Simulation summary

## BrPTi<sub>2</sub> in P-6m2, #187, +2% equibiaxial strain in (0001)
AM05 results
electronic density of states near the Fermi level (within about 0.2 eV): 0.801 states/eV per atom
mean Fermi speed: 1.968 10⁵ m/s

## ThCr2Si2-type SrPd2Sb2 in I4/mmm
PBE results
electronic density of states near the Fermi level (within about 0.2 eV): 0.373 states/eV per atom

## CGeOSn in P3m1, #156
PW91 results
remark: doubtful
electronic density of states near the Fermi level (within about 0.2 eV): 0.068 states/eV per atom

## NiRu in P4/mmm, #123, using the NiFe cell parameters
r2SCAN results
electronic density of states near the Fermi level (within about 0.2 eV): 1.055 states/eV per atom
mean Fermi speed: 4.689 10⁵ m/s
largest atomic spin magnetic moment: 0.000 μB

## Co3Mn in Pm-3m, +1% biaxial strain in the (001) plane
r2SCAN results
remark: doubtful
electronic density of states near the Fermi level (within about 0.2 eV): 1.917 states/eV per atom
mean Fermi speed: 2.181 10⁵ m/s

## AlCHfW in R3m, #160, using the WTiCAl cell parameters
r2SCAN results
electronic density of states near the Fermi level (within about 0.2 eV): 0.471 states/eV per atom
mean Fermi speed: 3.981 10⁵ m/s

## Cd<sub>2</sub>LiPd in Fm-3m, #225, under 5 GPa pressure
rev-vdW-DF2 results
electronic density of states near the Fermi level (within about 0.2 eV): 0.317 states/eV per atom
mean Fermi speed: 10.90 10⁵ m/s
G<sub>H</sub>: 26.69 GPa
isotropic Young's modulus in the Voigt–Reuss–Hill (VRH) scheme: 73.74 GPa
elastic stiffness c11: 112.6 GPa
elastic stiffness c12: 99.15 GPa

## Zr2Ge2TeO in P4mm, at 2.5 GPa
TPSS results
remark: doubtful: the average over energy may be far from the value at the Fermi level itself, and can even change the other way
electronic density of states near the Fermi level (within about 0.2 eV): 0.165 states/eV per atom